Simulation summary

c-boron monoarsenide, N_As, defect conc. 1E20/cm³, charge 0 by r2SCAN + T-matrix and Boltzmann transport (remark: this method missed its lab check) => mean phonon-defect scattering rate from the force-constant change alone (1.5 THz) 0.028 ns⁻¹, mean phonon-defect scattering rate from the force-constant change alone (2 THz) 0.089 ns⁻¹, mean phonon-defect scattering rate from the force-constant change alone (3 THz) 0.63 ns⁻¹, mean phonon-defect scattering rate from the force-constant change alone (4 THz) 3.3 ns⁻¹, mean phonon-defect scattering rate from the force-constant change alone (6 THz) 32 ns⁻¹, mean phonon-defect scattering rate from the force-constant change alone (8 THz) 76 ns⁻¹
magnesia, Cd_Mg, defect conc. 1E20/cm³, charge 0 by r2SCAN + T-matrix and Boltzmann transport (remark: this method missed its lab check) => mean phonon-defect scattering rate from the force-constant change alone (2 THz) 0.11 ns⁻¹, mean phonon-defect scattering rate from the force-constant change alone (3 THz) 0.57 ns⁻¹, mean phonon-defect scattering rate from the force-constant change alone (4 THz) 1.9 ns⁻¹, mean phonon-defect scattering rate from the force-constant change alone (6 THz) 11 ns⁻¹, mean phonon-defect scattering rate from the force-constant change alone (8 THz) 48 ns⁻¹, mean phonon-defect scattering rate from the force-constant change alone (12 THz) 120 ns⁻¹
3C-carborundum (#216), Pt_C, charge state +1, 1 unpaired electron, free-carrier scattering neglected, defect concentration 1 × 10²⁰ cm⁻³ by r2SCAN + T-matrix and Boltzmann transport (remark: this method missed its lab check on dopants that give free carriers; the defect's scattering is probably a little low; leaves out scattering by the defect's spin or reorientation) => mean phonon-defect scattering rate from the force-constant change alone (2 THz) 0.12 ns⁻¹, mean phonon-defect scattering rate from the force-constant change alone (3 THz) 0.73 ns⁻¹, mean phonon-defect scattering rate from the force-constant change alone (4 THz) 3.3 ns⁻¹, mean phonon-defect scattering rate from the force-constant change alone (6 THz) 110 ns⁻¹, mean phonon-defect scattering rate from the force-constant change alone (8 THz) 140 ns⁻¹, mean phonon-defect scattering rate from the force-constant change alone (12 THz) 95 ns⁻¹
aluminium arsenide, S_As, charge state +1, free-carrier scattering neglected, defect concentration 1 × 10²⁰ cm⁻³ by r2SCAN + T-matrix and Boltzmann transport (remark: this method missed its lab check on dopants that give free carriers; the defect's scattering is probably a little low) => mean phonon-defect scattering rate from the force-constant change alone (0.5 THz) 0.00043 ns⁻¹, mean phonon-defect scattering rate from the force-constant change alone (1 THz) 0.0086 ns⁻¹, mean phonon-defect scattering rate from the force-constant change alone (1.5 THz) 0.065 ns⁻¹, mean phonon-defect scattering rate from the force-constant change alone (2 THz) 0.40 ns⁻¹, mean phonon-defect scattering rate from the force-constant change alone (3 THz) 8.3 ns⁻¹, mean phonon-defect scattering rate from the force-constant change alone (4 THz) 8.9 ns⁻¹
boron nitride (#216), Ru_B, charge state +1, free-carrier scattering neglected, defect concentration 1 × 10²⁰ cm⁻³ by r2SCAN + T-matrix and Boltzmann transport (remark: this method missed its lab check on dopants that give free carriers; the defect's scattering is probably a little low) => mean phonon-defect scattering rate from the force-constant change alone (3 THz) 0.15 ns⁻¹, mean phonon-defect scattering rate from the force-constant change alone (4 THz) 0.54 ns⁻¹, mean phonon-defect scattering rate from the force-constant change alone (6 THz) 3.7 ns⁻¹, mean phonon-defect scattering rate from the force-constant change alone (8 THz) 21 ns⁻¹, mean phonon-defect scattering rate from the force-constant change alone (12 THz) 240 ns⁻¹, mean phonon-defect scattering rate from the force-constant change alone (16 THz) 110 ns⁻¹
β-Ga2O3 (C2/m), C on O's site, threefold (two tetrahedral Ga neighbors) O site, neutral, C relaxed off the site, 1e20 defects/cm³ by HSE06 (partly with r2SCAN force constants) + T-matrix and Boltzmann transport (remark: the same calculation in r2SCAN missed its lab check; the longest shear waves are probably too slow) => mean phonon-defect scattering rate from the force-constant change alone (1 THz) 0.20 ns⁻¹
indium(III) nitride, Sb_In, charge state +2, free-carrier scattering neglected, defect concentration 1 × 10²⁰ cm⁻³ by PBEsol (partly with r2SCAN force constants) + T-matrix and Boltzmann transport (remark: the same calculation in r2SCAN missed its lab check on dopants that give free carriers; the defect's scattering is probably a little low; the host's gap nearly or wholly closes in this functional) => mean phonon-defect scattering rate from the force-constant change alone (0.5 THz) 0.0070 ns⁻¹, mean phonon-defect scattering rate from the force-constant change alone (1 THz) 0.12 ns⁻¹, mean phonon-defect scattering rate from the force-constant change alone (1.5 THz) 0.64 ns⁻¹, mean phonon-defect scattering rate from the force-constant change alone (2 THz) 2.5 ns⁻¹, mean phonon-defect scattering rate from the force-constant change alone (3 THz) 19 ns⁻¹, mean phonon-defect scattering rate from the force-constant change alone (4 THz) 25 ns⁻¹
rutile stannic oxide (#136), Fe_i, 1 × 10^20 defects per cm^3, each with charge +3 and 5 unpaired electrons, no phonon scattering by free carriers by PBEsol (partly with r2SCAN force constants) + T-matrix and Boltzmann transport (remark: the same calculation in r2SCAN missed its lab check on dopants that give free carriers; the defect's scattering is probably a little low; leaves out scattering by the defect's spin or reorientation; rough, as an atom is too loosely held to be harmonic) => mean phonon-defect scattering rate from the force-constant change alone (1.5 THz) 35 ns⁻¹, mean phonon-defect scattering rate from the force-constant change alone (2 THz) 41 ns⁻¹, mean phonon-defect scattering rate from the force-constant change alone (3 THz) 120 ns⁻¹, mean phonon-defect scattering rate from the force-constant change alone (4 THz) 140 ns⁻¹, mean phonon-defect scattering rate from the force-constant change alone (6 THz) 150 ns⁻¹, mean phonon-defect scattering rate from the force-constant change alone (8 THz) 200 ns⁻¹
ZnInGaO4 (R3m), N on O's site, ordered model, (3 Ga + 1 Zn)-coordinated O site, charge -1, no free-carrier scattering, 1e20 defects/cm³ by r2SCAN + T-matrix and Boltzmann transport (remark: this method missed its lab check on dopants that give free carriers; the defect's scattering is probably a little low; the real, disordered material conducts heat much less well) => mean phonon-defect scattering rate from the force-constant change alone (0.5 THz) 0.0046 ns⁻¹, mean phonon-defect scattering rate from the force-constant change alone (1 THz) 0.068 ns⁻¹, mean phonon-defect scattering rate from the force-constant change alone (1.5 THz) 0.35 ns⁻¹, mean phonon-defect scattering rate from the force-constant change alone (2 THz) 1.7 ns⁻¹, mean phonon-defect scattering rate from the force-constant change alone (3 THz) 16 ns⁻¹, mean phonon-defect scattering rate from the force-constant change alone (4 THz) 13 ns⁻¹
zinc-blende GaAs (F-43m), Ru on Ga's site, charge +1, no free-carrier scattering, 1e20 defects/cm³ by r2SCAN + T-matrix and Boltzmann transport (remark: this method missed its lab check on dopants that give free carriers; the defect's scattering is probably a little low) => mean phonon-defect scattering rate from the force-constant change alone (0.5 THz) 0.0063 ns⁻¹, mean phonon-defect scattering rate from the force-constant change alone (1 THz) 0.11 ns⁻¹, mean phonon-defect scattering rate from the force-constant change alone (1.5 THz) 1.0 ns⁻¹, mean phonon-defect scattering rate from the force-constant change alone (2 THz) 7.0 ns⁻¹, mean phonon-defect scattering rate from the force-constant change alone (3 THz) 17 ns⁻¹, mean phonon-defect scattering rate from the force-constant change alone (4 THz) 4.0 ns⁻¹
C (Fd-3m), interstitial Ni, neutral, 1e20 defects/cm³ by HSE06 (partly with r2SCAN force constants) + T-matrix and Boltzmann transport (remark: the same calculation in r2SCAN missed its lab check; from a small supercell, whose images affect the defect strongly; rough, as an atom is too loosely held to be harmonic) => mean phonon-defect scattering rate from the force-constant change alone (4 THz) 9.7 ns⁻¹, mean phonon-defect scattering rate from the force-constant change alone (6 THz) 140 ns⁻¹, mean phonon-defect scattering rate from the force-constant change alone (8 THz) 720 ns⁻¹, mean phonon-defect scattering rate from the force-constant change alone (12 THz) 150 ns⁻¹, mean phonon-defect scattering rate from the force-constant change alone (16 THz) 150 ns⁻¹, mean phonon-defect scattering rate from the force-constant change alone (24 THz) 170 ns⁻¹
zinc-blende GeSi, Re_Si, modeled as ordered, q = -1 defects at 1E20/cm³, no phonon scattering by electrons or holes by r2SCAN + T-matrix and Boltzmann transport (remark: this method missed its lab check on dopants that give free carriers; the real, disordered material conducts heat much less well) => mean phonon-defect scattering rate from the force-constant change alone (0.5 THz) 0.0053 ns⁻¹, mean phonon-defect scattering rate from the force-constant change alone (1 THz) 0.088 ns⁻¹, mean phonon-defect scattering rate from the force-constant change alone (1.5 THz) 0.53 ns⁻¹, mean phonon-defect scattering rate from the force-constant change alone (2 THz) 2.6 ns⁻¹, mean phonon-defect scattering rate from the force-constant change alone (3 THz) 49 ns⁻¹, mean phonon-defect scattering rate from the force-constant change alone (4 THz) 31 ns⁻¹
zinc-blende boron monophosphide (#216), Mg_i, charge state +2, free-carrier scattering neglected, defect concentration 1 × 10²⁰ cm⁻³ by HSE06 (partly with r2SCAN force constants) + T-matrix and Boltzmann transport (remark: the same calculation in r2SCAN missed its lab check on dopants that give free carriers; from a small supercell, whose images affect the defect strongly) => mean phonon-defect scattering rate from the force-constant change alone (1.5 THz) 0.024 ns⁻¹, mean phonon-defect scattering rate from the force-constant change alone (2 THz) 0.076 ns⁻¹, mean phonon-defect scattering rate from the force-constant change alone (3 THz) 0.41 ns⁻¹, mean phonon-defect scattering rate from the force-constant change alone (4 THz) 1.4 ns⁻¹, mean phonon-defect scattering rate from the force-constant change alone (6 THz) 10 ns⁻¹, mean phonon-defect scattering rate from the force-constant change alone (8 THz) 63 ns⁻¹
gallium(III) phosphide, Mo_Ga, 1 × 10^20 defects per cm^3, each with charge +1 and 2 unpaired electrons, no phonon scattering by free carriers by r2SCAN + T-matrix and Boltzmann transport (remark: this method missed its lab check on dopants that give free carriers; the defect's scattering is probably a little low; leaves out scattering by the defect's spin or reorientation) => mean phonon-defect scattering rate from the force-constant change alone (0.5 THz) 0.0058 ns⁻¹, mean phonon-defect scattering rate from the force-constant change alone (1 THz) 0.11 ns⁻¹, mean phonon-defect scattering rate from the force-constant change alone (1.5 THz) 0.68 ns⁻¹, mean phonon-defect scattering rate from the force-constant change alone (2 THz) 2.9 ns⁻¹, mean phonon-defect scattering rate from the force-constant change alone (3 THz) 21 ns⁻¹
zinc-blende InP (F-43m), Pb on In's site, charge +1, no free-carrier scattering, 1e20 defects/cm³ by PBEsol (partly with r2SCAN force constants) + T-matrix and Boltzmann transport (remark: the same calculation in r2SCAN missed its lab check on dopants that give free carriers; the defect's scattering is probably a little low) => mean phonon-defect scattering rate from the force-constant change alone (0.5 THz) 0.0029 ns⁻¹, mean phonon-defect scattering rate from the force-constant change alone (1 THz) 0.070 ns⁻¹, mean phonon-defect scattering rate from the force-constant change alone (1.5 THz) 1.9 ns⁻¹, mean phonon-defect scattering rate from the force-constant change alone (2 THz) 12 ns⁻¹, mean phonon-defect scattering rate from the force-constant change alone (3 THz) 1.4 ns⁻¹
wurtzite AlN (P63mc), interstitial C, charge -2, no free-carrier scattering, 1e20 defects/cm³ by HSE06 (partly with r2SCAN force constants) + T-matrix and Boltzmann transport (remark: the same calculation in r2SCAN missed its lab check on dopants that give free carriers; the defect's scattering is probably a little low; from a small supercell, whose images affect the defect strongly) => mean phonon-defect scattering rate from the force-constant change alone (2 THz) 1.5 ns⁻¹, mean phonon-defect scattering rate from the force-constant change alone (3 THz) 8.7 ns⁻¹, mean phonon-defect scattering rate from the force-constant change alone (4 THz) 32 ns⁻¹, mean phonon-defect scattering rate from the force-constant change alone (6 THz) 180 ns⁻¹, mean phonon-defect scattering rate from the force-constant change alone (8 THz) 140 ns⁻¹, mean phonon-defect scattering rate from the force-constant change alone (12 THz) 130 ns⁻¹
zinc(II) oxide, N_O, charge state -1, free-carrier scattering neglected, defect concentration 1 × 10²⁰ cm⁻³ by PBEsol (partly with r2SCAN force constants) + T-matrix and Boltzmann transport (remark: the same calculation in r2SCAN missed its lab check on dopants that give free carriers; the defect's scattering is probably a little low; the longest shear waves are probably too slow) => mean phonon-defect scattering rate from the force-constant change alone (0.5 THz) 0.0039 ns⁻¹, mean phonon-defect scattering rate from the force-constant change alone (1 THz) 0.063 ns⁻¹
gallium(III) nitride, H_i, charge state +1, free-carrier scattering neglected, defect concentration 1 × 10²⁰ cm⁻³ by PBEsol (partly with r2SCAN force constants) + T-matrix and Boltzmann transport (remark: the same calculation in r2SCAN missed its lab check on dopants that give free carriers; the defect's scattering is probably a little low; rough, as an atom is too loosely held to be harmonic) => mean phonon-defect scattering rate from the force-constant change alone (1 THz) 1.2 ns⁻¹, mean phonon-defect scattering rate from the force-constant change alone (1.5 THz) 11 ns⁻¹, mean phonon-defect scattering rate from the force-constant change alone (2 THz) 93 ns⁻¹, mean phonon-defect scattering rate from the force-constant change alone (3 THz) 110 ns⁻¹, mean phonon-defect scattering rate from the force-constant change alone (4 THz) 61 ns⁻¹, mean phonon-defect scattering rate from the force-constant change alone (6 THz) 54 ns⁻¹
zinc-blende InAs (F-43m), C on As's site, charge -1, no free-carrier scattering, 1e20 defects/cm³ by r2SCAN + T-matrix and Boltzmann transport (remark: this method missed its lab check on dopants that give free carriers; the defect's scattering is probably a little low; the host's gap nearly or wholly closes in this functional) => mean phonon-defect scattering rate from the force-constant change alone (0.5 THz) 0.023 ns⁻¹, mean phonon-defect scattering rate from the force-constant change alone (1 THz) 1.0 ns⁻¹, mean phonon-defect scattering rate from the force-constant change alone (1.5 THz) 22 ns⁻¹, mean phonon-defect scattering rate from the force-constant change alone (2 THz) 69 ns⁻¹
zinc-blende aluminium phosphide (#216), N_P, defect conc. 1E20/cm³, charge 0 by r2SCAN + T-matrix and Boltzmann transport (remark: this method missed its lab check) => mean phonon-defect scattering rate from the force-constant change alone (1 THz) 0.015 ns⁻¹, mean phonon-defect scattering rate from the force-constant change alone (1.5 THz) 0.11 ns⁻¹, mean phonon-defect scattering rate from the force-constant change alone (2 THz) 0.58 ns⁻¹, mean phonon-defect scattering rate from the force-constant change alone (3 THz) 6.1 ns⁻¹, mean phonon-defect scattering rate from the force-constant change alone (4 THz) 30 ns⁻¹, mean phonon-defect scattering rate from the force-constant change alone (6 THz) 120 ns⁻¹
germanium, Cd_Ge, charge state -2, free-carrier scattering neglected, defect concentration 1 × 10²⁰ cm⁻³ by HSE06 (partly with r2SCAN force constants) + T-matrix and Boltzmann transport (remark: the same calculation in r2SCAN missed its lab check on dopants that give free carriers) => mean phonon-defect scattering rate from the force-constant change alone (0.5 THz) 0.048 ns⁻¹, mean phonon-defect scattering rate from the force-constant change alone (1 THz) 0.92 ns⁻¹, mean phonon-defect scattering rate from the force-constant change alone (1.5 THz) 10 ns⁻¹, mean phonon-defect scattering rate from the force-constant change alone (2 THz) 140 ns⁻¹, mean phonon-defect scattering rate from the force-constant change alone (3 THz) 59 ns⁻¹, mean phonon-defect scattering rate from the force-constant change alone (4 THz) 12 ns⁻¹
elemental silicon, B_Si, charge state -1, free-carrier scattering neglected, defect concentration 1 × 10²⁰ cm⁻³ by HSE06 (partly with r2SCAN force constants) + T-matrix and Boltzmann transport (remark: the same calculation in r2SCAN missed its lab check on dopants that give free carriers) => mean phonon-defect scattering rate from the force-constant change alone (1 THz) 0.0050 ns⁻¹, mean phonon-defect scattering rate from the force-constant change alone (1.5 THz) 0.030 ns⁻¹, mean phonon-defect scattering rate from the force-constant change alone (2 THz) 0.12 ns⁻¹, mean phonon-defect scattering rate from the force-constant change alone (3 THz) 1.3 ns⁻¹, mean phonon-defect scattering rate from the force-constant change alone (4 THz) 12 ns⁻¹, mean phonon-defect scattering rate from the force-constant change alone (6 THz) 42 ns⁻¹
rutile germanium oxide, N_O, charge state -1, free-carrier scattering neglected, defect concentration 1 × 10²⁰ cm⁻³ by PBEsol (partly with r2SCAN force constants) + T-matrix and Boltzmann transport (remark: the same calculation in r2SCAN missed its lab check on dopants that give free carriers; the defect's scattering is probably a little low) => mean phonon-defect scattering rate from the force-constant change alone (1.5 THz) 0.037 ns⁻¹, mean phonon-defect scattering rate from the force-constant change alone (2 THz) 0.11 ns⁻¹, mean phonon-defect scattering rate from the force-constant change alone (3 THz) 0.85 ns⁻¹, mean phonon-defect scattering rate from the force-constant change alone (4 THz) 5.0 ns⁻¹, mean phonon-defect scattering rate from the force-constant change alone (6 THz) 28 ns⁻¹, mean phonon-defect scattering rate from the force-constant change alone (8 THz) 25 ns⁻¹